Formula & Symmetry & Theory & Result \\
\hline
orthorhombic Ti2La3Ge2Si2N11 & Pba2, No. 32 & DFT-r2SCAN & bulk modulus B0 113 GPa \\
LuAlTeO6 & P312 & DFT-HSE06 & calculated minimum direct band gap 5.71 eV; mass per unit volume 6.81 g cm⁻³; energy relative to competing phases -15 meV/atom \\